* Mg3AsCl3 (space group #6): r²SCAN (remark: doubtful) harmonic average of the effective mass of holes over crystal directions 0.568 m0
* ScInS2 (space group #194), (10-10)-plane biaxial strain: -1%: MGGAC harmonic average of the effective mass of holes over crystal directions 0.320 m0
* BaLa2O4 (space group #63), ε_[100] = +1.5%, uniaxial: r²SCAN (remark: doubtful) harmonic average of the effective mass of holes over crystal directions 1.758 m0
* Pb3ZrTi2O9 (space group #123), at a pressure of 6 GPa: rSCAN harmonic average of the effective mass of holes over crystal directions 0.447 m0
* Na2ZnF4 (space group #139): PBEsol harmonic average of the effective mass of holes over crystal directions 1.188 m0
* 1T-HfSe2: optB88-vdW harmonic average of the effective mass of holes over crystal directions 0.471 m0
* NaAg3TiTe4 (space group P-43m): PBEsol harmonic average of the effective mass of holes over crystal directions 0.441 m0
* CaCd2S3 (space group C2/m): HLE16 harmonic average of the effective mass of holes over crystal directions 0.706 m0